First-principles data

Th3P2N2 (space group I213) by HSE06 => calculated band gap 0.11 eV
monoclinic CuRuO<sub>5</sub> (space group No. 15) by r2SCAN+rVV10 => calculated band gap 0.00 eV
monoclinic BiB<sub>4</sub>N<sub>4</sub> (space group No. 14) by HSE06 => calculated band gap 0.09 eV
monoclinic TlAgF<sub>4</sub> (space group No. 15) by GW (G0W0 from HSE06) => calculated band gap 2.78 eV
tetragonal CsMoO<sub>3</sub>F (space group No. 121) by r2SCAN+rVV10 => calculated band gap 1.96 eV
CaMg3Cd2Bi4 (space group C2/m) by r2SCAN+rVV10 => calculated band gap 0.16 eV
ScNb2N3 (space group P-1), no spin by r²SCAN => calculated band gap 0.00 eV
orthorhombic Re<sub>3</sub>HSe<sub>4</sub> (space group No. 63) by HSE06 => calculated band gap 1.69 eV
tetragonal IrTaO<sub>4</sub> (space group No. 109) by r²SCAN => calculated band gap 1.40 eV
trigonal Co<sub>2</sub>Fe<sub>4</sub>O<sub>9</sub> (space group No. 165) by r²SCAN => calculated band gap 0.88 eV
rhombohedral Li<sub>2</sub>BeTc<sub>4</sub>N<sub>8</sub> (space group No. 166) by r2SCANh => calculated band gap 0.75 eV
Co2MnSi (space group Imm2) by r²SCAN => calculated band gap 0.00 eV; vs measured: Co2MnSi (full-Heusler, Fm-3m): band gap = 0 eV (metallic, no gap)
orthorhombic CuNiO<sub>2</sub> (space group No. 67) by r2SCAN+U => calculated band gap 0.63 eV; vs measured: CuNiO2 (phase not stated): band gap = 2.4 eV (sol-gel film, grain size 115 nm)
tetragonal Cs<sub>2</sub>HgS<sub>2</sub> (space group No. 139) by HSE06 => calculated band gap 3.11 eV
rhombohedral V<sub>7</sub>O<sub>9</sub> (space group No. 161) by r2SCAN+U => calculated band gap 0.59 eV
orthorhombic TiIn<sub>2</sub>C (space group No. 63) by r²SCAN => calculated band gap 0.00 eV